orthorhombic Zn2CdTe3(100) slab (Cmc21), 19.7-Å-thick slab by DFT-HSE06 => electron affinity χ 3.48 eV
trigonal RbCdIrCl6(11-20) slab (P312), 6.5-Å-thick slab by DFT-HSE06 => electron affinity χ 4.78 eV
trigonal Zr3SSe5 (P31m), 2D sheet, 1L by r²SCAN+rVV10 => electron affinity χ 5.17 eV
trigonal MgCd2SSe2(11-20) slab (P3m1), 3.9-Å-thick slab by HISS+SOC => electron affinity χ 3.51 eV
CsAgCl2, (001) film, about 11 Å thick, with Au for the outermost Ag by DFT-PBEsol => electron affinity χ 3.70 eV
tetragonal ordered Zr0.5Ti0.5O2(110) slab (I41md), 9.4-Å-thick slab by DFT-r2SCAN => electron affinity χ 4.33 eV
tetragonal Cd2ZnSeTe2(100) slab (I-4m2), 6.6-Å-thick slab by TASK => electron affinity χ 2.93 eV
monoclinic Ba2Si3O8(001) slab (P21/c), 13.9-Å-thick slab by HSEsol => electron affinity χ 1.85 eV
monoclinic HfWS4(100) slab (P21), 11.3-Å-thick slab by DFT-r2SCAN => electron affinity χ 4.94 eV
orthorhombic MgInBr3(001) slab (Pnma), 15.1-Å-thick slab by DFT (LDA) => electron affinity χ 4.10 eV
trigonal TaAlN2(11-20) slab (P3m1), 6.2-Å-thick slab by DFT-r2SCAN => electron affinity χ 3.10 eV
monoclinic KAuCdS2(010) slab (P2/c), 16.0-Å-thick slab by DFT-PBEsol => electron affinity χ 2.92 eV
Fr2MoOCl5 (I4mm), (100) surface, 7.3 Å film by DFT-HSE06 => electron affinity χ 3.86 eV
GaAlSe3 (R3c), (11-20) surface, 6.4 Å film by DFT-HSE06 (remark: doubtful: the cells may differ in a second way, such as a distortion that only some of them made, so their differences needn't come from the stated change) => electron affinity χ 4.56 eV
VNICl3, S-on-Cl substitution (S_Cl) (site 3 of 3) in a sheet, doped with 8.33% sulfur by DFT-PBEsol (remark: doubtful) => electron affinity χ 6.16 eV
rhombohedral CaHgBr2(11-20) slab (R-3m), 18.7-Å-thick slab by DFT-PBEsol (remark: doubtful: the cells may differ in a second way, such as a distortion that only some of them made, so their differences needn't come from the stated change) => electron affinity χ 2.70 eV
tetragonal BaCuPS4(100) slab (I-4), 6.8-Å-thick slab by HISS => electron affinity χ 2.23 eV
orthorhombic InGaAsSb(110) slab (P2221), 8.6-Å-thick slab by DFT-PBEsol => electron affinity χ 3.86 eV
HfWTi2O8, (100) surface slab, ~10 Å thick ({100} of the parent tetragonal lattice), outermost O replaced by S by DFT-HSE06 (remark: doubtful) => electron affinity χ 5.64 eV
monoclinic MgGe2I6 (C2/m), 2D sheet, 2-layer by DFT (LDA) => electron affinity χ 3.80 eV
BeZn2S3 (Imm2), (010) surface, 5.5 Å film by DFT-HSE06 => electron affinity χ 2.84 eV
Lu2Si2O7 (P21/c), (010) surface, 5.3 Å film by vdW-DF2 => electron affinity χ 3.59 eV
La3AgO6 (P2/m), (110) surface, 12.7 Å film by DFT-r2SCAN => electron affinity χ 4.31 eV
triclinic BaSiTe3(100) slab (P-1), 16.9-Å-thick slab by DFT-PBEsol => electron affinity χ 3.43 eV
trigonal Ga3NPSb(11-20) slab (P3m1), 5.6-Å-thick slab by DFT-PBEsol => electron affinity χ 4.48 eV
rhombohedral Cd3Zn2SeTe4(11-20) slab (R3m), 8.8-Å-thick slab by DFT-HSE06 => electron affinity χ 3.60 eV
orthorhombic TlF3(100) slab (Pnma), 8.8-Å-thick slab by DFT-HSE06 => electron affinity χ 6.86 eV
orthorhombic YMoN3(100) slab (Ama2), 7.4-Å-thick slab by r²SCAN+SOC => electron affinity χ 2.52 eV
tetragonal ordered Sr0.5Ca0.5O(110) slab (P4/mmm), 22.3-Å-thick slab by r²SCAN+D3(BJ)-ATM => electron affinity χ 0.74 eV
monoclinic Sr5N2S2(110) slab (C2/m), 13.4-Å-thick slab by DFT (LDA) => electron affinity χ 2.79 eV
monoclinic Nb2Mo3Se10 (Cm), 2D sheet, 1L by r²SCAN+D3(BJ) => electron affinity χ 5.39 eV
rhombohedral MgCd3STe3(11-20) slab (R3m), 6.7-Å-thick slab by HISS => electron affinity χ 3.43 eV